{"formula": "HfO2(-111) (monoclinic phase, bare surface)", "case": "reaction Hf(acac)3* + Hacac(g) → Hf(acac)4* + H* (on O) at a top Hf atom (originally bonded to 6 O), cell area 1.31 nm²", "xc": "RPBE//r2SCAN+rVV10", "remark": "not checked against measurements; a state may be metastable; crowded by its periodic images", "reaction energy of the ligand's uptake [eV]": 0.53}
{"formula": "(-111) HfF4 surface", "case": "reaction Hf(C2H5)3* + F* + Zn(C2H5)2(g) → Hf(C2H5)4* + ZnF(C2H5)(g) at a top Hf atom (originally bonded to 6 F), cell area 1.78 nm²", "xc": "rev-vdW-DF2//r2SCAN+rVV10", "remark": "not checked against measurements", "reaction energy of the ligand's uptake [eV]": 1.71}
{"formula": "five-coordinate site of GaF3(01-12)", "case": "reaction Ga* + F* + CH3SH(g) → Ga(SCH3)* + HF(g) at a top Ga atom (originally bonded to 5 F), cell area 2.01 nm²", "xc": "r2SCAN+rVV10", "remark": "not checked against measurements", "reaction energy of the ligand's uptake [eV]": -0.27}
{"formula": "clean rutile TiO2(110) surface", "case": "reaction Ti(tfac)2* + Htfac(g) → Ti(tfac)3* + H* (on O) (tfac = trifluoroacetylacetonate) at a top Ti atom (originally bonded to 5 O), cell area 1.15 nm²", "xc": "r2SCAN+rVV10", "remark": "not checked against measurements; a state may be metastable; crowded by its periodic images; sensitive to the slab's thickness", "reaction energy of the ligand's uptake [eV]": -0.72}